formula & symmetry & system & functional & remark & result \\
\hline
CsRbSe2 & Pmc21 & - & r²SCAN+D3(BJ) & - & effective mass of electrons 1.18 m₀ \\
TiV2N & P4/nmm & - & SCAN & - & formation energy -1.02 eV atom⁻¹ \\
BaPdCuAl & R3m & - & HSE06 hybrid DFT & - & mean atomic volume 24.3 Å3/atom \\
Be3ZnSeTe3 & Pm & under biaxial strain of -2% in the (100) plane & PET-OMAD-S (machine-learned potential) & - & mean atomic volume 21.5 Å3/atom \\
Ga2In2AsSb3 & R3m & - & r2SCAN meta-GGA & - & formation energy -0.21 eV atom⁻¹ \\
ZrTi2Co6Sn3 & Immm & - & PET-OMat-S (machine-learned potential) & - & speed of sound (shear waves, polycrystal) 3.181 km s⁻¹; Debye temperature from elastic wave velocities 430.8 K \\
Ga2AlB2N5 & Cm & - & r2SCAN meta-GGA & - & mean atomic volume 8.8 Å3/atom \\
Hf2Au2InGa & P-4m2 & - & r2SCAN meta-GGA & - & mean atomic volume 21.1 Å3/atom \\
CoAg5 & P4/mmm & - & MACE-MPA-0 (machine-learned potential) & - & formation energy 0.18 eV atom⁻¹ \\
Au4CuIn & C2/m & - & PET-OMat-S (machine-learned potential) & - & mean atomic volume 17.7 Å3/atom \\
HfAg5 & P-62m & - & DFT (PBEsol) & - & density of electronic states g(E) within roughly 0.2 eV on either side of the Fermi level 0.601 states/eV per atom; VRH shear modulus G 43.36 GPa; Young's modulus (Voigt–Reuss–Hill average) 116.9 GPa; elastic stiffness constant C11 210.4 GPa; elastic stiffness constant C12 110.2 GPa; elastic stiffness constant C13 76.35 GPa \\
Mg2Cd2SSe3 & P3m1 & +2% biaxial strain in the (11-20) plane & DFT (PBEsol) & doubtful & relative permittivity εr (electronic contribution, averaged over directions) 5.777; long-wavelength refractive index n∞ averaged over polarisation directions 2.404 \\
AuPd3 & Pmm2 & - & DFT (PBEsol) & - & calculated density 14.08 g/cm³; average nearest-neighbor distance ⟨dNN⟩ 2.744 Å; a-axis lattice constant 2.753 Å; unit-cell edge length b 4.616 Å; unit-cell parameter c 4.790 Å; mean distance between the palladium site and the 12 closest atoms 2.781 Å \\
TlAt & Fm-3m & - & DD-r²SCANH & - & calculated band gap Eg 2.67 eV \\
Zr5Cr & Cmmm & - & r2SCAN meta-GGA & - & formation energy 0.11 eV atom⁻¹ \\
KHfO3 & C2/m & - & r2SCAN meta-GGA & doubtful & effective mass of electrons 2.25 m₀ \\
SnSi3 & P2/m & - & PET-OMat-S (machine-learned potential) & - & mean atomic volume 23.9 Å3/atom \\
HfAgNiCu & Pmmm & - & PET-OMat-S (machine-learned potential) & - & lowest zone-center optical phonon frequency (negative if imaginary) -59.93 1/cm \\
TiZrSb & I4mm & - & MACE-MPA-0 (machine-learned potential) & - & incompressibility 122 GPa \\
KNaMg2Bi2 & P4mm & - & PET-MAD-S 1.6 (machine-learned potential) & - & VRH shear modulus G 13.41 GPa; Young's modulus (Voigt–Reuss–Hill average) 33.59 GPa; elastic stiffness constant C11 55.41 GPa; elastic stiffness constant C12 4.03 GPa; elastic stiffness constant C13 13.78 GPa; elastic stiffness constant C33 32.06 GPa \\
NaHg2AlS4 & I-42m & - & DFT (PBEsol) & - & formation energy -0.70 eV atom⁻¹ \\
Ba4S3O & C2/m & - & r2SCAN meta-GGA & without LO-TO splitting & highest phonon wavenumber at q = 0 (without LO–TO splitting) 283 1/cm \\
tetragonal BaO2 & - & under biaxial strain of -1.5% in the (110) plane & GW (G₀W₀@HSE06) & - & calculated direct band gap 4.393 eV \\
ZrF2 & R3m & - & DD-PBE0 & - & calculated band gap Eg 2.44 eV \\
VRuBi & F-43m & - & PET-MAD-S 1.6 (machine-learned potential) & - & incompressibility 160 GPa \\
Fe2Pt & Fd-3m & - & r2SCAN meta-GGA & - & mean atomic volume 13.0 Å3/atom \\
Ga2CO & I-42d & - & DFT (PBEsol) & without LO-TO splitting & highest phonon wavenumber at q = 0 (without LO–TO splitting) 759 1/cm \\
Pb2Sn2S3Te & Cm & - & r²SCAN+rVV10 & - & hole effective mass mh* harmonically averaged over directions 0.105 m₀ \\
Ga4C3 & R-3m & under biaxial strain of +0.8% in the (0001) plane & r2SCAN meta-GGA & - & elastic strain energy 2.007 meV per atom; average in-plane normal stress (+ tensile, − compressive) 3.214 GPa \\
LiMgTlF4 & I4mm & - & DFT-LDA & - & mean atomic volume 14.2 Å3/atom \\
AgCuCdGeSe3S & P1 & - & PET-OMAD-S+D3(BJ) (machine-learned potential) & - & VRH shear modulus G 17.34 GPa; Young's modulus (Voigt–Reuss–Hill average) 47.85 GPa; highest Γ-point phonon frequency of the simulation cell 352.7 1/cm; ΔE_mix vs. I-4 AgCuCdGeSe4 and I-4 AgCuCdGeS4 1.499 meV per atom; VRH Poisson's ratio 0.380; isotropic aggregate VP 3.924 km s⁻¹ \\
Cu2ScAlSe4 & I-42m & under biaxial strain of +0.5% in the (001) plane & BLYP & - & mean atomic volume 24.9 Å3/atom \\